Q: What does MS2 give for K5LiSe3 [P-62m, No. 189]?
A: The CBM effective mass is 0.34 mₑ.